Crystal & Case & Method & Remark & Result \\
\hline
hexagonal germanium dioxide & substitutional titanium on the germanium site, charge 0, atom: Ge with 4 O at 1.74 to 1.76 Å, 3.2 Å from the defect & PBEsol ΔSCF on r2SCAN geometries & such values missed their lab check & ΔBE(Ge 2p) vs. defect-free bulk -0.14 eV \\
*Al(CH3)F2 → *AlF2 + *CH3 on the Al-terminated (10-11) facet of Ni2Al3 & - & harmonic transition-state theory on optB88-vdW//rev-vdW-DF2 & the same calculation in rev-vdW-DF2 missed its lab check on barriers & log10 of the rate constant of the forward reaction in s⁻¹ at 200 °C 3.0; log10 of the rate constant of the forward reaction in s⁻¹ at 300 °C 4.6; log10 of the rate constant of the forward reaction in s⁻¹ at 400 °C 5.8; lg(k_rev/s⁻¹) at 300 °C, site-normalised, unit coverages 7.4; log10 of the probability of reaction per surface impingement from the gas at 300 °C 0.0 \\
In-Zn-O in the amorphous phase (In:Zn at. ratio 2:1) & Zn atom (bonded to 4 O; 3.79 Å from the defect) at an O vacancy holding two H (charge 0; as two H on metals; the missing O was bonded to 1 In and 2 Zn; nearest metals Zn at 2.0 Å, In at 2.1 Å, Zn at 2.3 Å, In at 3.4 Å and In at 3.4 Å) & DFT (r2SCAN) & such values missed their lab check; a learned potential made the glass; the sign means little, as η is near 1 & ⁶⁷Zn NQCC (C_Q) -13.2 MHz; quadrupole asymmetry parameter η 0.95 \\
amorphous InGaZnO4 of low density (4.75 g/cm³) & In atom (neighbours O at 2.09, 2.13, 2.18 and 2.24 Å; H at 1.79 Å; nearest metal Ga at 2.99 Å; 1.79 Å from the defect) at an O vacancy holding two H (charge 0; as two H on metals; the missing O was bonded to 2 In, 1 Ga and 1 Zn; nearest metals In at 2.0 Å, Ga at 2.3 Å, Zn at 2.6 Å, In at 2.6 Å and Zn at 3.5 Å) & DFT (r2SCAN) & not checked against measurements; a learned potential made the glass; includes a lasting rearrangement of the glass; with the core hole its sign may differ & initial-state chemical shift of the In 1s binding energy from its mean in the defect-free film 0.49 eV; initial-state chemical shift of the In 1s XPS binding energy from the same atom's defect-free value 0.14 eV \\